At the DFT (PBEsol) level, TeTi₅ in Cmmm (at 4 GPa) shows a density of 6.128 g/cm³, a mean distance to the nearest neighbour of 2.780 Å and a change in volume of -3.043 %.
At the HSE06 hybrid DFT level, Ag₃FO₄S in P4̄3m (ε_[110] = -1%, uniaxial) shows a density of 5.639 g/cm³, a mean distance to the nearest neighbour of 1.937 Å, a shortest distance from O to its first shell of neighbours of 1.478 Å, a longest distance from O to its first shell of neighbours of 1.480 Å and a mean transverse strain of 0.477 %.
According to r2SCAN meta-GGA, InAl2PAs2 in Immm has a density of 5.086 g/cm³, a mean distance to the nearest neighbour of 2.609 Å, a lattice constant a of 3.703 Å, a lattice constant b of 5.327 Å, a lattice constant c of 11.57 Å and a mean distance from the In site to its 6 nearest neighbours of 2.767 Å.
At the r2SCAN meta-GGA level, AlCuO₂ in I4̄2d shows a density of 4.658 g/cm³, a mean distance to the nearest neighbour of 1.852 Å, a lattice constant a of 4.551 Å, a lattice constant c of 8.438 Å and a mean distance from the Al site to its 4 nearest neighbours of 1.765 Å. Measurements on AlCuO2 (delafossite, R-3m) find a density of 5.06 g/cm³.
At the r2SCAN+D3(BJ) level, Hf₂S₅Sn₂Te₃ in P1 shows a density of 5.817 g/cm³, a mean distance to the nearest neighbour of 2.618 Å, a lattice constant a of 6.661 Å, a lattice constant b of 7.521 Å, a lattice constant c of 7.650 Å and a mean distance from S to its 3 nearest neighbours of 2.587 Å.
According to r2SCAN meta-GGA, CaMg3Sc2Ag6 in I4mm has a density of 5.907 g/cm³, a mean distance to the nearest neighbour of 2.892 Å, a lattice constant a of 4.830 Å, a lattice constant c of 20.49 Å, a mean distance from Ca to its 14 nearest neighbours of 3.235 Å and a mean distance from Mg to its 14 nearest neighbours of 3.144 Å.
At the DFT (PBEsol) level, Ba2FeGa in R3m shows a density of 4.829 g/cm³, a mean distance to the nearest neighbour of 2.898 Å, a lattice constant a of 4.323 Å, a lattice constant c of 25.52 Å and a mean distance from the Ga site to its 3 nearest neighbours of 2.496 Å.
At the DFT (PBEsol) level, pyrite-type Bi₂Pt in Pa3̄ shows a density of 13.40 g/cm³, a mean distance to the nearest neighbour of 2.778 Å, a lattice constant a of 6.723 Å and a mean distance from the Bi site to its 4 nearest neighbours of 2.840 Å. In the lab, it shows a density of 13.526 g/cm³ (pyrite, 298 K) and a = 6.683 Å (α, cubic, powder, X-ray diffraction).
According to r2SCAN meta-GGA, B₈Cd₃Mg in P6/mmm has a density of 5.804 g/cm³, a mean distance to the nearest neighbour of 2.073 Å, a lattice constant a of 6.253 Å, a lattice constant c of 3.785 Å, a mean distance from Mg to its 12 nearest neighbours of 2.611 Å and a mean distance from Cd to its 12 nearest neighbours of 2.617 Å.
According to r2SCAN meta-GGA, NiTiAl2 in P3m1 has a density of 4.601 g/cm³, a mean distance to the nearest neighbour of 2.580 Å, a lattice constant a of 2.794 Å, a lattice constant c of 8.567 Å and a mean distance from the Ti site to its 12 nearest neighbours of 2.759 Å.
At the r2SCAN meta-GGA level, AlAs₄GaInY in Pm shows a density of 4.653 g/cm³, a mean distance to the nearest neighbour of 2.521 Å, a lattice constant a of 5.937 Å, a lattice constant b of 4.179 Å, a lattice constant c of 8.630 Å and a β of the conventional cell of 90.13 °.
According to r2SCAN meta-GGA, Cl₂F₂KNi in P4/mmm has a density of 3.099 g/cm³, a mean distance to the nearest neighbour of 2.214 Å, a lattice constant a of 3.808 Å, a lattice constant c of 7.637 Å and a mean distance from the Ni site to its 4 nearest neighbours of 1.904 Å.
At the HSE06 hybrid DFT level, LiO₄SbZn in I4̄ shows a density of 4.323 g/cm³, a mean distance to the nearest neighbour of 1.907 Å, a lattice constant a of 4.705 Å, a lattice constant c of 8.956 Å and a mean distance from the Sb site to its 4 nearest neighbours of 1.874 Å.
At the r2SCAN meta-GGA level, CMoN₄Nb₄ in P3m1 shows a density of 8.222 g/cm³, a mean distance to the nearest neighbour of 2.202 Å, a lattice constant a of 2.954 Å, a lattice constant c of 14.31 Å and a mean distance from the Mo site to its 6 nearest neighbours of 2.180 Å.
At the r2SCAN meta-GGA level, Ga3Al4Sb7 in I-4m2 shows a density of 4.749 g/cm³, a mean distance to the nearest neighbour of 2.665 Å, a lattice constant a of 4.360 Å, a lattice constant c of 43.03 Å and a mean distance from the Sb site to its 4 nearest neighbours of 2.667 Å.
At the r2SCAN meta-GGA level, In2BiO2 in Fmmm shows a density of 8.173 g/cm³, a mean distance to the nearest neighbour of 2.439 Å and a mean distance from In to its 4 nearest neighbours of 2.172 Å.